Relaxed structures from a DFT study of an ordered monolayer of the thiol C7H8S (R-SH → RS* + ½ H2, R = benzyl) on bare W(110)

They can include metastable forms, forms that only their symmetry keeps from distorting, and reference structures, such as a clean host or a free molecule. Many lattices were held, and may come from another functional. Learned potentials proposed many of the starting structures, and made any amorphous part.

A slab (14 C, 14 H, 2 S and 28 W atoms), relaxed in rev-vdW-DF2 with the first 14 atoms held:
58
Lattice="4.563 10.3248 0 -3.6504 2.5812 0 0 0 30" pbc="T T F"
W -1.825 1.291 1
W -2.738 3.872 1
W 0 3.872 1
W -0.913 6.453 1
W 1.825 6.453 1
W 0.913 9.034 1
W 3.65 9.034 1
W 0 0 3.235
W -0.913 2.581 3.235
W -1.825 5.162 3.235
W 0.913 5.162 3.235
W 0 7.744 3.235
W 2.738 7.744 3.235
W 1.825 10.325 3.235
W -2.736 3.876 5.477
W 0.004 3.865 5.5
W -0.925 6.453 5.484
W 1.824 6.455 5.47
W 0.91 9.037 5.496
W 3.65 9.043 5.503
W 2.724 11.611 5.479
W -0.042 0.037 7.678
W -0.862 2.59 7.661
W 0.933 5.154 7.661
W 2.715 7.739 7.664
W -0.031 7.793 7.674
W -1.788 5.155 7.772
W 1.795 10.357 7.785
H -0.221 2.939 9.501
C -0.519 5.081 9.645
H 0.656 5.085 9.647
S 1.392 8.382 9.611
C -1.088 3.723 9.678
S 0.996 11.716 9.743
H -0.789 7.071 10.518
C -1.116 6.031 10.565
H -1.311 1.242 10.669
C -1.885 3.31 10.821
C -2.167 1.877 10.95
H 3.098 7.298 11.01
H 1.525 6.414 11.103
C 2.016 7.394 11.173
C -2.01 5.628 11.543
C -2.352 4.263 11.707
H 2.011 11.917 11.939
H 1.218 3.794 12.223
H 3.316 9.515 12.217
C 1.668 8.139 12.411
H -2.982 3.959 12.55
C 2.447 9.235 12.818
H -0.052 6.923 12.893
C 0.555 7.783 13.189
C 2.122 9.952 13.969
C 0.225 8.505 14.337
H 2.745 10.797 14.277
C 1.006 9.594 14.73
H -0.649 8.219 14.926
H 0.743 10.164 15.624
